Computed values

Calculations on an O atom (bonded to 2 In and 1 Ga; 3.78 Å from the defect) at an O vacancy (charge 0; the missing O was bonded to 2 In and 1 Ga; nearest metals In at 1.7 Å, Ga at 1.9 Å, In at 2.4 Å, In at 3.4 Å and In at 3.4 Å) in amorphous InGaO_x (In/Ga = 2/1) with LAK on r²SCAN geometries (remark: such values missed their lab check; a learned potential made the glass; it may ionize in a larger cell) yield a NQCC C_Q for ¹⁷O of 3.40 MHz.

Calculations on an O atom (bonded to 1 In, 1 Ga and 1 Zn; 1.52 Å from the defect) at interstitial H (charge +1; as a hydroxyl; nearest metals Ga at 2.3 Å, In at 2.5 Å, In at 2.5 Å, Ga at 2.6 Å and Ga at 2.8 Å) in amorphous In-Ga-Zn oxide (In:Ga:Zn = 1:4:1) with HSE06 on r²SCAN geometries (remark: such values missed their lab check; a learned potential made the glass) yield a NQCC C_Q for ¹⁷O of 3.53 MHz.

With HSE06 on r²SCAN geometries, we obtain for an O atom (bonded to 1 Ga and 3 Zn; 2.95 Å from the defect) at interstitial H (charge +1; as a hydroxyl; nearest metals Zn at 2.3 Å, Zn at 2.3 Å, Zn at 2.5 Å, Zn at 2.6 Å and Zn at 2.6 Å) in amorphous Ga-Zn oxide (Ga:Zn = 1:5) (remark: such values missed their lab check; a learned potential made the glass) a NQCC C_Q for ¹⁷O of 4.13 MHz.

With HSE06 on r²SCAN geometries, we obtain for an O atom (bonded to 3 In and 2 Zn; to 3 In and 1 Zn without the defect; 2.79 Å from the defect) at an O vacancy holding one H (charge +1; as H on metal; the missing O was bonded to 2 In and 2 Zn; nearest metals Zn at 2.2 Å, Zn at 2.3 Å, In at 2.3 Å, In at 2.6 Å and In at 3.0 Å) in amorphous InZnO_x (In/Zn = 2/1) (remark: such values missed their lab check; a learned potential made the glass) a NQCC C_Q for ¹⁷O of -1.49 MHz.

Calculations on an O atom (bonded to 1 In and 2 Ga at 1.84 to 2.25 Å) in In-Ga-Zn oxide (amorphous, 2:3:1 metal atomic ratio) (defect-free, melt-quenched sample 7) with r²SCAN (remark: such values missed their lab check; a learned potential made the glass; the sign means little, as η is near 1) yield a NQCC C_Q for ¹⁷O of -5.47 MHz and an EFG tensor asymmetry of 0.96.

Calculations on an O atom (bonded to 2 In and 1 Ga at 1.89 to 2.13 Å) in amorphous InGaO_x (In/Ga = 1/2) (defect-free, melt-quenched sample 7) with r²SCAN (remark: such values missed their lab check; a learned potential made the glass) yield a NQCC C_Q for ¹⁷O of 5.54 MHz and an EFG tensor asymmetry of 0.21.

Calculations on an O atom (bonded to 3 Ga; 3.28 Å from the defect) at an O vacancy holding one H (charge -1; as H on metal; the missing O was bonded to 3 Ga; nearest metals Ga at 1.8 Å, Ga at 1.8 Å, Ga at 2.6 Å, Ga at 3.4 Å and Ga at 3.5 Å) in amorphous InGaO_x (In/Ga = 1/5) with LAK on r²SCAN geometries (remark: such values missed their lab check; a learned potential made the glass; metals trap two of the electrons, and in HSE06 such forms are almost never as stable as charge +1; includes a lasting rearrangement of the glass) yield a NQCC C_Q for ¹⁷O of 4.36 MHz.

With LAK on r²SCAN geometries, we obtain for an O atom (bonded to 4 Zn; 2.85 Å from the defect) at an O vacancy holding one H (charge +1; as H on metal; the missing O was bonded to 3 In and 2 Zn; nearest metals Zn at 1.9 Å, In at 2.1 Å, In at 2.5 Å, In at 2.7 Å and Zn at 2.7 Å) in amorphous InZnO_x (In/Zn = 1/2) (remark: such values missed their lab check; a learned potential made the glass) a NQCC C_Q for ¹⁷O of 1.59 MHz.

With LAK on r²SCAN geometries, we obtain for an O atom (bonded to 1 Ga and 3 Zn; 3.34 Å from the defect) at an O vacancy (charge +2; the missing O was bonded to 1 Ga and 3 Zn; nearest metals Ga at 2.0 Å, Zn at 2.1 Å, Zn at 2.7 Å, Zn at 2.8 Å and Ga at 3.4 Å) in In-Ga-Zn oxide (amorphous, 1:3:6 metal atomic ratio) (remark: such values missed their lab check; a learned potential made the glass) a NQCC C_Q for ¹⁷O of 2.33 MHz.

With HSE06 on r²SCAN geometries, we obtain for an O atom (bonded to 2 In and 1 Ga at 1.87 to 2.13 Å) in In-Ga-Zn oxide (amorphous, 3:1:1 metal atomic ratio) (defect-free, melt-quenched sample 7) (remark: such values missed their lab check; a learned potential made the glass) a NQCC C_Q for ¹⁷O of 4.20 MHz.

With LAK on r²SCAN geometries, we obtain for an O atom (bonded to 4 In; 3.28 Å from the defect) at an O vacancy with one H 3.3 Å away (charge -1; as H on metal; the missing O was bonded to 3 In; the metals nearest to the vacant site are In at 1.4 Å, In at 1.9 Å, In at 2.3 Å, In at 3.1 Å and In at 3.8 Å) in amorphous form of In2O3 (remark: such values missed their lab check; a learned potential made the glass; metals trap two of the electrons, and in HSE06 such forms are almost never as stable as charge +1) a NQCC C_Q for ¹⁷O of 3.59 MHz.

Calculations on an O atom (bonded to 1 Ga and 2 Zn; to 1 In, 1 Ga and 2 Zn without the defect; 2.59 Å from the defect) at interstitial H (charge -1; as a hydroxyl; nearest metals In at 2.6 Å, In at 2.6 Å, Zn at 2.8 Å, In at 2.9 Å and Zn at 3.1 Å) in In-Ga-Zn oxide (amorphous, 2:1:2 metal atomic ratio) with r²SCAN (remark: such values missed their lab check; a learned potential made the glass; it may ionize in a larger cell; metals trap two of the electrons, and in HSE06 such forms are almost never as stable as charge +1) yield a NQCC C_Q for ¹⁷O of -3.21 MHz and an EFG tensor asymmetry of 0.74.

With r²SCAN, we obtain for an O atom (bonded to 2 In and 1 Zn; 3.79 Å from the defect) at an O vacancy holding two H (charge 0; as two H on metals; the missing O was bonded to 2 In, 1 Ga and 1 Zn; nearest metals In at 2.0 Å, Ga at 2.3 Å, Zn at 2.6 Å, In at 2.6 Å and Zn at 3.5 Å) in reduced-density amorphous InGaZnO4 (ρ = 4.75 g cm⁻³) (remark: such values missed their lab check; a learned potential made the glass; includes a lasting rearrangement of the glass) a NQCC C_Q for ¹⁷O of 4.93 MHz and an EFG tensor asymmetry of 0.62.

With HSE06 on r²SCAN geometries, we obtain for an O atom (bonded to 4 In; 3.48 Å from the defect) at interstitial H (charge -1; as H on metal; nearest metals In at 1.8 Å, In at 2.3 Å, In at 2.4 Å, In at 3.6 Å and In at 3.7 Å) in amorphous InZnO_x (In/Zn = 5/1) (remark: such values missed their lab check; a learned potential made the glass; usually not the lowest form at this charge; includes a lasting rearrangement of the glass) a NQCC C_Q for ¹⁷O of 2.10 MHz.

With r²SCAN, we obtain for an O atom (bonded to 3 Ga; 3.31 Å from the defect) at an O vacancy holding one H (charge +1; as H on metal; the missing O was bonded to 3 Ga; nearest metals Ga at 1.9 Å, Ga at 2.0 Å, Ga at 2.4 Å, Ga at 2.8 Å and Ga at 3.6 Å) in amorphous Ga2O3 (remark: such values missed their lab check; a learned potential made the glass) a NQCC C_Q for ¹⁷O of 6.49 MHz and an EFG tensor asymmetry of 0.08.

With r²SCAN, we obtain for an O atom (bonded to 2 In and 1 Zn; 3.49 Å from the defect) at interstitial H (charge +1; as a hydroxyl; nearest metals Ga at 2.5 Å, In at 2.6 Å, In at 2.7 Å, Ga at 2.9 Å and Zn at 3.0 Å) in amorphous In-Ga-Zn oxide (In:Ga:Zn = 1:1:2) (remark: such values missed their lab check; a learned potential made the glass) a NQCC C_Q for ¹⁷O of 5.53 MHz and an EFG tensor asymmetry of 0.38.

Calculations on an O atom (bonded to 1 In, 1 Ga and 1 Zn; 3.55 Å from the defect) at an O vacancy holding two H (charge +2; as one H on metal and a hydroxyl; the missing O was bonded to 2 Ga and 1 Zn; nearest metals Ga at 1.6 Å, Zn at 2.7 Å, Ga at 2.8 Å, Ga at 2.8 Å and Ga at 3.1 Å) in In-Ga-Zn oxide (amorphous, 1:2:1 metal atomic ratio) with LAK on r²SCAN geometries (remark: such values missed their lab check; a learned potential made the glass) yield a NQCC C_Q for ¹⁷O of -3.32 MHz.

Calculations on an O atom (of a hydroxyl; neighbours Zn at 2.05 Å (which has 5 O), Zn at 2.09 Å (5 O), In at 2.27 Å (6 O); H at 1.014 Å; 1.01 Å from the defect) at interstitial H (charge -1; as a hydroxyl; nearest metals Zn at 2.2 Å, In at 2.4 Å, In at 2.6 Å, Zn at 2.7 Å and Zn at 2.8 Å) in In-Ga-Zn oxide (amorphous, 2:1:3 metal atomic ratio) with r²SCAN (remark: such values missed their lab check; a learned potential made the glass; it may ionize in a larger cell; metals trap two of the electrons, and in HSE06 such forms are almost never as stable as charge +1) yield a NQCC C_Q for ¹⁷O of -3.92 MHz and an EFG tensor asymmetry of 0.24.

Calculations on an O atom (bonded to 3 In and 1 Ga; 3.27 Å from the defect) at an O vacancy holding one H (charge -1; as H on metal; the missing O was bonded to 4 In; nearest metals In at 1.7 Å, In at 2.3 Å, In at 2.4 Å, In at 2.7 Å and In at 3.2 Å) in amorphous InGaO_x (In/Ga = 3/1) with HSE06 on r²SCAN geometries (remark: such values missed their lab check; a learned potential made the glass; it may ionize in a larger cell; metals trap two of the electrons, and in HSE06 such forms are almost never as stable as charge +1) yield a NQCC C_Q for ¹⁷O of -3.44 MHz.

Calculations on an O atom (bonded to 2 Ga and 1 Zn; 3.18 Å from the defect) at an O vacancy holding one H (charge -1; as H on metal; the missing O was bonded to 2 Ga and 1 Zn; nearest metals Zn at 1.7 Å, Ga at 1.7 Å, Ga at 2.1 Å, Zn at 3.4 Å and Ga at 3.5 Å) in amorphous Ga-Zn oxide (Ga:Zn = 1:1) with LAK on r²SCAN geometries (remark: such values missed their lab check; a learned potential made the glass; metals trap two of the electrons) yield a NQCC C_Q for ¹⁷O of 3.04 MHz.

Calculations on an O atom (bonded to 2 In and 2 Zn; 3.69 Å from the defect) at an O vacancy with one H 2.5 Å away (charge -1; as H on metal; the missing O was bonded to 3 In; the metals nearest to the vacant site are In at 1.9 Å, In at 2.2 Å, In at 2.4 Å, In at 2.5 Å and Ga at 3.6 Å) in In-Ga-Zn oxide (amorphous, 5:1:6 metal atomic ratio) with LAK on r²SCAN geometries (remark: such values missed their lab check; a learned potential made the glass; it may ionize in a larger cell; metals trap two of the electrons, and in HSE06 such forms are almost never as stable as charge +1; includes a lasting rearrangement of the glass) yield a NQCC C_Q for ¹⁷O of -1.93 MHz.

Calculations on an O atom (bonded to 4 Zn; 3.88 Å from the defect) at interstitial H (charge +1; as a hydroxyl; nearest metals Zn at 2.3 Å, Zn at 2.3 Å, Zn at 2.6 Å, Zn at 2.6 Å and Zn at 2.7 Å) in amorphous InZnO_x (In/Zn = 1/5) with r²SCAN (remark: such values missed their lab check; a learned potential made the glass) yield a NQCC C_Q for ¹⁷O of -2.14 MHz and an EFG tensor asymmetry of 0.86.

With LAK on r²SCAN geometries, we obtain for an O atom (bonded to 3 Ga; 3.50 Å from the defect) at interstitial H (charge +1; as a hydroxyl; nearest metals Ga at 2.5 Å, Ga at 2.6 Å, Ga at 3.1 Å, Ga at 3.4 Å and Ga at 3.5 Å) in amorphous GaZnO_x (Ga/Zn = 5/1) (remark: such values missed their lab check; a learned potential made the glass) a NQCC C_Q for ¹⁷O of 4.67 MHz.

With HSE06 on r²SCAN geometries, we obtain for an O atom (bonded to 1 In, 1 Ga and 1 Zn at 1.84 to 2.15 Å) in In-Ga-Zn oxide (amorphous, 3:2:1 metal atomic ratio) (defect-free, melt-quenched sample 7) (remark: such values missed their lab check; a learned potential made the glass) a NQCC C_Q for ¹⁷O of 4.28 MHz.

With r²SCAN, we obtain for an O atom (bonded to 2 In and 2 Zn; 2.55 Å from the defect) (the higher in coupling of 2 such) at an O vacancy with one H 3.0 Å away (charge -1; as H on metal; the missing O was bonded to 1 Ga and 2 Zn; the metals nearest to the vacant site are Ga at 1.6 Å, Zn at 1.7 Å, Zn at 2.0 Å, Zn at 3.0 Å and Zn at 3.2 Å) in In-Ga-Zn oxide (amorphous, 5:1:3 metal atomic ratio) (remark: such values missed their lab check; a learned potential made the glass; it may ionize in a larger cell; metals trap two of the electrons, and in HSE06 such forms are almost never as stable as charge +1) a NQCC C_Q for ¹⁷O of 2.56 MHz and an EFG tensor asymmetry of 0.53.

Calculations on an O atom (bonded to 1 Ga and 2 Zn; 2.68 Å from the defect) at an O vacancy (charge +2; the missing O was bonded to 4 Zn; nearest metals Zn at 2.4 Å, Zn at 2.5 Å, Zn at 2.7 Å, Zn at 2.8 Å and Zn at 3.2 Å) in amorphous GaZnO_x (Ga/Zn = 1/2) with LAK on r²SCAN geometries (remark: such values missed their lab check; a learned potential made the glass) yield a NQCC C_Q for ¹⁷O of 3.25 MHz.

Calculations on an O atom (bonded to 2 In and 1 Ga; 3.85 Å from the defect) at an O vacancy holding one H (charge -1; as H on metal; the missing O was bonded to 1 Ga and 2 Zn; nearest metals Zn at 1.6 Å, Ga at 1.6 Å, Zn at 2.6 Å, Zn at 2.7 Å and Zn at 3.4 Å) in In-Ga-Zn oxide (amorphous, 2:1:1 metal atomic ratio) with HSE06 on r²SCAN geometries (remark: such values missed their lab check; a learned potential made the glass; it may ionize in a larger cell; metals trap two of the electrons, and in HSE06 such forms are almost never as stable as charge +1) yield a NQCC C_Q for ¹⁷O of 5.19 MHz.

With HSE06 on r²SCAN geometries, we obtain for an O atom (bonded to 2 In and 2 Zn; 3.39 Å from the defect) at an O vacancy holding one H (charge -1; as H on metal; the missing O was bonded to 1 In and 2 Zn; nearest metals Zn at 1.7 Å, In at 1.9 Å, Zn at 2.0 Å, Zn at 3.1 Å and Zn at 3.4 Å) in amorphous InZnO_x (In/Zn = 1/1) (remark: such values missed their lab check; a learned potential made the glass; it may ionize in a larger cell; metals trap two of the electrons, and in HSE06 such forms are almost never as stable as charge +1) a NQCC C_Q for ¹⁷O of -1.50 MHz.

Calculations on an O atom (bonded to 1 In, 1 Ga and 1 Zn; 3.90 Å from the defect) at an O vacancy holding one H (charge +1; as H on metal; the missing O was bonded to 2 Ga and 2 Zn; nearest metals Zn at 1.7 Å, Ga at 1.9 Å, Ga at 2.3 Å, Zn at 2.4 Å and Ga at 3.4 Å) in In-Ga-Zn oxide (amorphous, 1:3:2 metal atomic ratio) with LAK on r²SCAN geometries (remark: such values missed their lab check; a learned potential made the glass) yield a NQCC C_Q for ¹⁷O of 6.27 MHz.